Q: What does r2SCAN ΔSCF give for an O atom (neighbours Ga at 1.90 Å (which has 5 O), Zn at 2.01 Å (5 O), In at 2.12 Å (6 O), Zn at 2.44 Å (4 O), In at 2.64 Å (6 O); 2.62 Å from the defect) at interstitial H (charge -1; as H on metal; nearest metals Zn at 1.6 Å, In at 2.1 Å, Zn at 2.8 Å, In at 3.0 Å and Ga at 3.3 Å) in amorphous InGaZnO4 (a-InGaZnO4) (remark: not checked against measurements; a learned potential made the glass; usually not the lowest form at this charge; without the cell's charged background, about 0.2 eV higher per unit of positive charge)?
A: The oxygen 1s core-level binding energy minus its mean value in the film without defects is -0.55 eV.

Q: What does r2SCAN ΔSCF give for interstitial H next to interstitial O in beta-Ga2O3 (C2/m) (charge +1, on the O site with 3 Ga at 1.84 to 1.94 Å, atom: O with 1 H at 1.02 Å, 3 Ga at 1.95 to 2.11 Å and 1 O at 2.39 Å, 1.0 Å from the defect) (remark: such values missed their lab check)?
A: The O 1s XPS chemical shift vs. the equivalent site in the defect-free crystal is 2.06 eV, the O 1s BE shift referenced to the mean over O sites in the pristine host is 1.83 eV, the O 1s BE shift due to initial-state effects, relative to the same lattice site in the pristine bulk is 1.75 eV and the final-state relaxation contribution to the O 1s BE shift from the perfect-lattice value at the same site is 0.31 eV.